Calculated properties

isolated neutral Si–Ir diatomic system, state: lowest found, energy reference: free atoms
functional: scalar-relativistic ωB97M-V
remark: not checked against measurements; lacks spin-orbit coupling, which matters here
pair interaction energy at an interatomic distance of 1.5 Å: 6.367 eV
pair interaction energy at an interatomic distance of 1.6 Å: 1.641 eV
pair interaction energy at an interatomic distance of 1.8 Å: -3.182 eV
pair interaction energy at an interatomic distance of 2 Å: -4.685 eV

an isolated pair of neutral Cd and Hg atoms, lowest electronic state found, relative to the separate atoms
functional: scalar-relativistic r²SCAN
remark: not checked against measurements
pair interaction energy at an interatomic distance of 0.9 Å: 503.9 eV
pair interaction energy at an interatomic distance of 1 Å: 323.2 eV
pair interaction energy at an interatomic distance of 1.1 Å: 210.2 eV
pair interaction energy at an interatomic distance of 1.2 Å: 138.9 eV
pair interaction energy at an interatomic distance of 1.3 Å: 92.67 eV
pair interaction energy at an interatomic distance of 1.4 Å: 61.59 eV

isolated neutral Cs–Lu diatomic system, state: lowest found, energy reference: free atoms
functional: scalar-relativistic MP2
remark: not checked against measurements; less sure, as one determinant describes the pair poorly
pair interaction energy at an interatomic distance of 2.2 Å: 4.606 eV

isolated neutral Zn–Xe diatomic system, state: lowest found, energy reference: free atoms
functional: scalar-relativistic CCSD(T)
remark: not checked against measurements
pair interaction energy at an interatomic distance of 0.45 Å: 3256.8 eV
pair interaction energy at an interatomic distance of 0.5 Å: 2334.9 eV
pair interaction energy at an interatomic distance of 0.6 Å: 1298.8 eV
pair interaction energy at an interatomic distance of 0.7 Å: 774.3 eV
pair interaction energy at an interatomic distance of 0.8 Å: 471.7 eV
pair interaction energy at an interatomic distance of 0.9 Å: 288.3 eV

isolated neutral Be–Ru diatomic system, state: lowest found, energy reference: free atoms
functional: scalar-relativistic r²SCAN
remark: not checked against measurements
pair interaction energy at an interatomic distance of 1.5 Å: 0.433 eV
pair interaction energy at an interatomic distance of 1.6 Å: -0.782 eV
pair interaction energy at an interatomic distance of 1.8 Å: -1.872 eV

isolated neutral La–Au diatomic system, state: lowest found, energy reference: free atoms
functional: scalar-relativistic r²SCAN
remark: not checked against measurements
pair interaction energy at an interatomic distance of 0.9 Å: 553.0 eV
pair interaction energy at an interatomic distance of 1 Å: 342.1 eV
pair interaction energy at an interatomic distance of 1.1 Å: 212.8 eV

isolated neutral K–La diatomic system, state: lowest found, energy reference: free atoms
functional: scalar-relativistic CCSD(T)
remark: not checked against measurements
pair interaction energy at an interatomic distance of 1 Å: 186.2 eV
pair interaction energy at an interatomic distance of 1.1 Å: 127.2 eV
pair interaction energy at an interatomic distance of 1.2 Å: 87.85 eV
pair interaction energy at an interatomic distance of 1.3 Å: 62.58 eV
pair interaction energy at an interatomic distance of 1.4 Å: 44.94 eV
pair interaction energy at an interatomic distance of 1.5 Å: 32.59 eV

isolated neutral B–P diatomic system, state: lowest found, energy reference: free atoms
functional: scalar-relativistic r²SCAN
remark: not checked against measurements
pair interaction energy at an interatomic distance of 1.3 Å: 1.311 eV
pair interaction energy at an interatomic distance of 1.4 Å: -1.094 eV
pair interaction energy at an interatomic distance of 1.5 Å: -2.548 eV

isolated neutral C–Pb diatomic system, state: lowest found, energy reference: free atoms
functional: scalar-relativistic MP2
remark: not checked against measurements
pair interaction energy at an interatomic distance of 0.3 Å: 3181.7 eV
pair interaction energy at an interatomic distance of 0.35 Å: 2154.3 eV
pair interaction energy at an interatomic distance of 0.4 Å: 1512.1 eV
pair interaction energy at an interatomic distance of 0.45 Å: 1095.0 eV
pair interaction energy at an interatomic distance of 0.5 Å: 809.5 eV
pair interaction energy at an interatomic distance of 0.6 Å: 456.3 eV

isolated neutral Rb–Te diatomic system, state: lowest found, energy reference: free atoms
functional: scalar-relativistic Hartree-Fock
remark: not checked against measurements
pair interaction energy at an interatomic distance of 2.2 Å: 3.945 eV
pair interaction energy at an interatomic distance of 2.4 Å: 1.459 eV
pair interaction energy at an interatomic distance of 2.6 Å: 0.075 eV

isolated neutral Mg–As diatomic system, state: lowest found, energy reference: free atoms
functional: scalar-relativistic r²SCAN
remark: not checked against measurements
pair interaction energy at an interatomic distance of 0.5 Å: 799.4 eV
pair interaction energy at an interatomic distance of 0.6 Å: 470.0 eV
pair interaction energy at an interatomic distance of 0.7 Å: 276.1 eV
pair interaction energy at an interatomic distance of 0.8 Å: 163.9 eV
pair interaction energy at an interatomic distance of 0.9 Å: 101.1 eV
pair interaction energy at an interatomic distance of 1 Å: 65.19 eV

isolated neutral Cu–Cd diatomic system, state: lowest found, energy reference: free atoms
functional: scalar-relativistic MP2
remark: not checked against measurements
pair interaction energy at an interatomic distance of 0.8 Å: 386.1 eV
pair interaction energy at an interatomic distance of 0.9 Å: 243.5 eV
pair interaction energy at an interatomic distance of 1 Å: 155.9 eV
pair interaction energy at an interatomic distance of 1.1 Å: 100.2 eV
pair interaction energy at an interatomic distance of 1.2 Å: 63.69 eV
pair interaction energy at an interatomic distance of 1.3 Å: 40.22 eV

isolated neutral Al–Cl diatomic system, state: lowest found, energy reference: free atoms
functional: scalar-relativistic ωB97M-V
remark: not checked against measurements
pair interaction energy at an interatomic distance of 0.125 Å: 11141.0 eV
pair interaction energy at an interatomic distance of 0.15 Å: 8161.3 eV
pair interaction energy at an interatomic distance of 0.2 Å: 4739.9 eV
pair interaction energy at an interatomic distance of 0.25 Å: 2979.3 eV
pair interaction energy at an interatomic distance of 0.3 Å: 2007.7 eV
pair interaction energy at an interatomic distance of 0.35 Å: 1439.1 eV

isolated neutral K–I diatomic system, state: lowest found, energy reference: free atoms
functional: scalar-relativistic Hartree-Fock
remark: not checked against measurements
pair interaction energy at an interatomic distance of 1.2 Å: 94.55 eV
pair interaction energy at an interatomic distance of 1.3 Å: 66.88 eV
pair interaction energy at an interatomic distance of 1.4 Å: 47.53 eV
pair interaction energy at an interatomic distance of 1.5 Å: 34.41 eV
pair interaction energy at an interatomic distance of 1.6 Å: 25.25 eV
pair interaction energy at an interatomic distance of 1.8 Å: 13.35 eV

an isolated pair of neutral Y and Pt atoms, lowest electronic state found, relative to the separate atoms
functional: scalar-relativistic CCSD(T)
remark: not checked against measurements; lacks spin-orbit coupling, which matters here
pair interaction energy at an interatomic distance of 1.1 Å: 146.4 eV
pair interaction energy at an interatomic distance of 1.2 Å: 90.12 eV
pair interaction energy at an interatomic distance of 1.3 Å: 55.00 eV
pair interaction energy at an interatomic distance of 1.4 Å: 32.63 eV
pair interaction energy at an interatomic distance of 1.5 Å: 18.36 eV
pair interaction energy at an interatomic distance of 1.6 Å: 9.262 eV

isolated neutral Ti–Te diatomic system, state: lowest found, energy reference: free atoms
functional: scalar-relativistic CCSD(T)
remark: not checked against measurements
pair interaction energy at an interatomic distance of 0.25 Å: 11607.2 eV
pair interaction energy at an interatomic distance of 0.3 Å: 7474.5 eV
pair interaction energy at an interatomic distance of 0.35 Å: 5044.0 eV
pair interaction energy at an interatomic distance of 0.4 Å: 3542.9 eV
pair interaction energy at an interatomic distance of 0.45 Å: 2576.8 eV
pair interaction energy at an interatomic distance of 0.5 Å: 1916.5 eV

isolated neutral H–Zn diatomic system, state: lowest found, energy reference: free atoms
functional: scalar-relativistic LDA
remark: not checked against measurements
pair interaction energy at an interatomic distance of 0.6 Å: 36.04 eV
pair interaction energy at an interatomic distance of 0.7 Å: 21.15 eV
pair interaction energy at an interatomic distance of 0.8 Å: 12.35 eV
pair interaction energy at an interatomic distance of 0.9 Å: 6.922 eV
pair interaction energy at an interatomic distance of 1 Å: 3.535 eV
pair interaction energy at an interatomic distance of 1.1 Å: 1.432 eV

isolated neutral I–Ba diatomic system, state: lowest found, energy reference: free atoms
functional: scalar-relativistic Hartree-Fock
remark: not checked against measurements
pair interaction energy at an interatomic distance of 2.4 Å: 0.823 eV
pair interaction energy at an interatomic distance of 2.6 Å: -1.403 eV

isolated neutral Zr–Te diatomic system, state: lowest found, energy reference: free atoms
functional: scalar-relativistic PBE0
remark: not checked against measurements
pair interaction energy at an interatomic distance of 2.4 Å: -4.101 eV

isolated neutral Cr–Ir diatomic system, state: lowest found, energy reference: free atoms
functional: scalar-relativistic LDA
remark: not checked against measurements
pair interaction energy at an interatomic distance of 0.3 Å: 10190.5 eV
pair interaction energy at an interatomic distance of 0.35 Å: 6777.7 eV
pair interaction energy at an interatomic distance of 0.4 Å: 4605.1 eV
pair interaction energy at an interatomic distance of 0.45 Å: 3217.5 eV
pair interaction energy at an interatomic distance of 0.5 Å: 2312.5 eV
pair interaction energy at an interatomic distance of 0.6 Å: 1259.2 eV

an isolated pair of neutral Be and La atoms, lowest electronic state found, relative to the separate atoms
functional: scalar-relativistic LDA
remark: not checked against measurements
pair interaction energy at an interatomic distance of 0.9 Å: 74.86 eV
pair interaction energy at an interatomic distance of 1 Å: 50.05 eV
pair interaction energy at an interatomic distance of 1.1 Å: 33.08 eV
pair interaction energy at an interatomic distance of 1.2 Å: 21.48 eV
pair interaction energy at an interatomic distance of 1.3 Å: 13.73 eV
pair interaction energy at an interatomic distance of 1.4 Å: 8.693 eV

isolated neutral Y–Pd diatomic system, state: lowest found, energy reference: free atoms
functional: scalar-relativistic PBE0
remark: not checked against measurements
pair interaction energy at an interatomic distance of 0.3 Å: 10656.7 eV
pair interaction energy at an interatomic distance of 0.35 Å: 7263.6 eV
pair interaction energy at an interatomic distance of 0.4 Å: 5131.8 eV
pair interaction energy at an interatomic distance of 0.45 Å: 3604.8 eV
pair interaction energy at an interatomic distance of 0.5 Å: 2606.6 eV
pair interaction energy at an interatomic distance of 0.6 Å: 1476.4 eV

isolated neutral H–Ru diatomic system, state: lowest found, energy reference: free atoms
functional: scalar-relativistic LDA
remark: not checked against measurements
pair interaction energy at an interatomic distance of 0.05 Å: 8339.1 eV
pair interaction energy at an interatomic distance of 0.07 Å: 5215.2 eV
pair interaction energy at an interatomic distance of 0.1 Å: 3045.6 eV
pair interaction energy at an interatomic distance of 0.125 Å: 2108.6 eV
pair interaction energy at an interatomic distance of 0.15 Å: 1529.2 eV
pair interaction energy at an interatomic distance of 0.2 Å: 894.1 eV

isolated neutral Na–Tc diatomic system, state: lowest found, energy reference: free atoms
functional: scalar-relativistic PBE0
remark: not checked against measurements
pair interaction energy at an interatomic distance of 1.1 Å: 55.01 eV
pair interaction energy at an interatomic distance of 1.2 Å: 36.68 eV
pair interaction energy at an interatomic distance of 1.3 Å: 24.31 eV
pair interaction energy at an interatomic distance of 1.4 Å: 15.98 eV
pair interaction energy at an interatomic distance of 1.5 Å: 10.71 eV
pair interaction energy at an interatomic distance of 1.6 Å: 7.400 eV